Computed values

When the (110) surface of SrTh(BO3)2 (Pmc21) (against: GaN) is calculated with band alignment (HSE06, as a correction to r2SCAN) (remark: about 1.0 eV less on a face of like energy), the HSE06 conduction band offset relative to GaN is 3.84 eV. We ran band alignment (HSE06, as a correction to r2SCAN+rVV10) on the Ni$_{2}$V$_{2}$O$_{7}$(0001) surface (P$\bar{3}$) (against: GaN) and found that its HSE06 conduction band offset relative to GaN is -4.14 eV, its HSE06 valence band offset (hole barrier) from GaN is 3.35 eV and its HSE06 min(CBO, VBO) vs. GaN is -4.14 eV. We ran band alignment (HSE06, as a correction to r2SCAN) on the (011) surface of monazite-type LaAsO4 (P21/c) and found that its HSE06 conduction band offset relative to GaN is 1.13 eV, its HSE06 valence band offset (hole barrier) from GaN is 2.08 eV and its HSE06 limiting barrier height from GaN at the most stable surface is 1.13 eV. When the double perovskite Ca$_{2}$MgWO$_{6}$(010) surface (against: GaN) is calculated with band alignment (HSE06, as a correction to r2SCAN) (remark: about 1.7 eV more on a face of like energy), the HSE06 conduction band offset relative to GaN is 0.07 eV. We ran band alignment (HSE06, as a correction to r2SCAN) on the Sr$_{5}$LaAlHf$_{3}$Ge$_{2}$O$_{18}$(001) surface (P2$_{1}$/m) (against: GaN) (remark: from the mean of two faces 1.3 eV apart; about 0.3 eV less on a face of like energy) and found that its HSE06 conduction band offset relative to GaN is 3.63 eV. We ran band alignment (HSE06, as a correction to r2SCAN) on the Hf$_{2}$ZrO$_{6}$(102) surface (P4$_{2}$/nmc) (against: GaN) (remark: about 0.6 eV less on a face of like energy) and found that its HSE06 conduction band offset relative to GaN is 1.61 eV. We ran band alignment (HSE06, as a correction to r2SCAN+rVV10) on the LiTlBa$_{2}$Mg$_{4}$W$_{2}$O$_{8}$(PO$_{4}$)$_{4}$(001) surface (C2) (against: GaN) and found that its HSE06 conduction band offset relative to GaN is -3.36 eV, its HSE06 valence band offset (hole barrier) from GaN is 4.16 eV and its HSE06 min(CBO, VBO) vs. GaN is -3.36 eV.